First-principles data

hexagonal Rb$_{3}$P (rubidium phosphide) in P6$_{3}$/m, hexagonal | r2SCAN | energy of formation -0.3 eV per atom
hexagonal Zr$_{5}$Bi$_{3}$ in P6$_{3}$/mcm, hexagonal | PBE | net moment 0.0 μB per atom
hexagonal MnIr$_{3}$ in P6$_{3}$/mmc, hexagonal | r2SCAN | volume 14 Å³ per atom
ZnFe2CrO6 in R3 | r2SCAN+U | largest atomic moment 3.93 μB | magnetisation 0.94 T | lead of parallel spins over the best other order -62 meV per magnetic atom
CsB3O5 in P212121 | r2SCAN+rVV10 | density 3.47 g/cm³ | energy above competing phases -15 meV/atom | cohesive energy 6.40 eV/atom [lab value: density 3.357 g/cm³ (single crystal)]
cubic FeNi$_{3}$C in Pm$\bar{3}$m, cubic | r2SCAN | calculated band gap 0.0 eV
monoclinic Na$_{2}$PdO$_{2}$ in C2/m, monoclinic | r2SCAN+rVV10 | bulk modulus 78 GPa
orthorhombic LuCuS$_{2}$ in Pnma, orthorhombic, gap: HSE06, wavelength: 589, thickness: 500 | an independent-particle absorption spectrum (r2SCAN+rVV10, shifted to HSE06's gap) | calculated height of the onset of absorption above the band gap 0.36 eV | spread of the onset of absorption between polarisations 0.12 eV | absorption coefficient at 589 nm 0.00 per μm | limiting solar efficiency of a film 500 nm thick 3.8 % | refractive index at 589 nm 2.81 | birefringence at 589 nm 0.169
orthorhombic TlGdMg$_{2}$O$_{5}$ in Cmcm, orthorhombic | r2SCAN | largest atomic moment 6.83 μB | magnetisation 0.00 T | lead of parallel spins over the best other order -1 meV per magnetic atom
Cs2AgCl4 in P4/mmm | r2SCAN+rVV10 | volume 37 Å³ per atom
post-aragonite barium carbonate | HSE06 | calculated band gap 6.5 eV
trigonal CsGdMo$_{2}$O$_{8}$ in P$\bar{3}$m1, trigonal | PBE | density 3.69 g/cm³ | energy above competing phases -38 meV/atom | cohesive energy 5.97 eV/atom